crystal & space group & method & result \\
\hline
rhombohedral MnTl3K3Br8 & R-3m & r2SCAN+U+rVV10 & N_v at 300 K 2.7e+19 cm⁻³; splitting between the top valence band and the next same-spin band 0.13 eV; energy separation between the spin-up and spin-down valence-band maxima 0.02 eV \\
triclinic Mo2V4O13 & P1 & r2SCAN+U & N_v at 300 K 1.7e+20 cm⁻³; splitting between the top valence band and the next same-spin band 0.19 eV; energy separation between the spin-up and spin-down valence-band maxima 2.43 eV \\
triclinic EuLiAs2O7 & P1 & r2SCAN meta-GGA & N_v at 300 K 2.5e+20 cm⁻³; splitting between the top valence band and the next same-spin band 0.09 eV; energy separation between the spin-up and spin-down valence-band maxima 0.62 eV \\
monoclinic PbFeTe2O6 & C2/c & r2SCAN+U+rVV10 & N_v at 300 K 8.2e+20 cm⁻³; splitting between the top valence band and the next same-spin band 0.00 eV; energy separation between the spin-up and spin-down valence-band maxima 0.58 eV \\
monoclinic CrCs2Se2S & C2/c & r2SCAN+rVV10 & N_v at 300 K 2e+20 cm⁻³; splitting between the top valence band and the next same-spin band 0.10 eV; energy separation between the spin-up and spin-down valence-band maxima 0.27 eV \\
Li2MnBr6 & P-31m & r2SCAN+U+rVV10 & N_v at 300 K 1.3e+20 cm⁻³; splitting between the top valence band and the next same-spin band 0.00 eV; energy separation between the spin-up and spin-down valence-band maxima 0.10 eV \\
trigonal PuAcBaO6 & P-31c & r2SCAN meta-GGA & N_v at 300 K 2.5e+20 cm⁻³; splitting between the top valence band and the next same-spin band 0.13 eV; energy separation between the spin-up and spin-down valence-band maxima 0.03 eV \\
CrMoO4 & C2/c & r2SCAN+U & N_v at 300 K 5.2e+19 cm⁻³; splitting between the top valence band and the next same-spin band 0.12 eV; energy separation between the spin-up and spin-down valence-band maxima 2.30 eV \\
rhombohedral Ni15O16 & R-3m & r2SCAN+U & N_v at 300 K 6.1e+19 cm⁻³; splitting between the top valence band and the next same-spin band 0.00 eV; energy separation between the spin-up and spin-down valence-band maxima 0.73 eV \\
tetragonal Cr2CuO4 & I41/amd & r2SCAN+U & N_v at 300 K 4.8e+20 cm⁻³; splitting between the top valence band and the next same-spin band 0.00 eV; energy separation between the spin-up and spin-down valence-band maxima 0.71 eV \\
orthorhombic perovskite TiNdO3 & - & r2SCAN+U & N_v at 300 K 5.9e+20 cm⁻³; splitting between the top valence band and the next same-spin band 0.00 eV \\
monoclinic Pu2K2O7 & C2/c & r2SCAN meta-GGA & N_v at 300 K 1.3e+20 cm⁻³; splitting between the top valence band and the next same-spin band 0.00 eV; energy separation between the spin-up and spin-down valence-band maxima 1.00 eV \\
orthorhombic CrCs2Cl4 & Cmce & r2SCAN+U+rVV10 & N_v at 300 K 3.8e+20 cm⁻³; splitting between the top valence band and the next same-spin band 0.16 eV; energy separation between the spin-up and spin-down valence-band maxima 2.44 eV \\
orthorhombic MnSbO4 & Pbcn & r2SCAN+U & N_v at 300 K 1.9e+20 cm⁻³; splitting between the top valence band and the next same-spin band 0.00 eV; energy separation between the spin-up and spin-down valence-band maxima 1.26 eV \\
trigonal Ag3FeC6N6 & P-31m & r2SCAN meta-GGA & N_v at 300 K 2.6e+20 cm⁻³; splitting between the top valence band and the next same-spin band 0.00 eV; energy separation between the spin-up and spin-down valence-band maxima 0.07 eV \\
tetragonal MnSr2AsO6 & I4/m & r2SCAN+U & N_v at 300 K 1.5e+19 cm⁻³; splitting between the top valence band and the next same-spin band 0.53 eV; energy separation between the spin-up and spin-down valence-band maxima 0.57 eV \\
orthorhombic NpAgKS3 & Cmcm & r2SCAN meta-GGA & N_v at 300 K 2.5e+20 cm⁻³; splitting between the top valence band and the next same-spin band 0.00 eV; energy separation between the spin-up and spin-down valence-band maxima 0.42 eV \\
orthorhombic Co4LuBaO7 & Pna21 & r2SCAN+U & N_v at 300 K 5.9e+20 cm⁻³; splitting between the top valence band and the next same-spin band 0.00 eV; energy separation between the spin-up and spin-down valence-band maxima 0.07 eV \\
Mn3TiP6Te2O24 & R3 & r2SCAN+U & N_v at 300 K 1.1e+21 cm⁻³; splitting between the top valence band and the next same-spin band 0.00 eV; energy separation between the spin-up and spin-down valence-band maxima 0.05 eV \\
monoclinic NiRaAtO6 & C2 & r2SCAN+U & N_v at 300 K 1.9e+20 cm⁻³; splitting between the top valence band and the next same-spin band 0.77 eV; energy separation between the spin-up and spin-down valence-band maxima 0.60 eV \\
rhombohedral CrMn3LiO8 & R3m & r2SCAN+U & N_v at 300 K 3.8e+20 cm⁻³; splitting between the top valence band and the next same-spin band 0.04 eV; energy separation between the spin-up and spin-down valence-band maxima 1.28 eV \\
rhombohedral NpBa3NaO6 & R-3c & r2SCAN meta-GGA & N_v at 300 K 7.2e+20 cm⁻³; splitting between the top valence band and the next same-spin band 0.00 eV; energy separation between the spin-up and spin-down valence-band maxima 2.20 eV \\
monoclinic SrVO5P & C2/c & r2SCAN+U & N_v at 300 K 2.5e+20 cm⁻³; splitting between the top valence band and the next same-spin band 0.00 eV \\
rhombohedral Ir2Cs3O6 & R-3 & r2SCAN meta-GGA & N_v at 300 K 7.7e+20 cm⁻³; splitting between the top valence band and the next same-spin band 0.00 eV; energy separation between the spin-up and spin-down valence-band maxima 0.00 eV \\